Computed values

With r²SCAN on HSE06 geometries, we obtain for a H interstitial complexed with Ta incorporated on the Zr sublattice in monoclinic ZrO2 (charge +1, spin 1/2, about C1 symmetry, nucleus: Zr with 7 O at 2.05 to 2.26 Å, 3.54 Å from the atom with the most spin) (remark: not checked against measurements; this charge is never the stable one) an e²qQ/h (⁹¹Zr) of -21.8 MHz.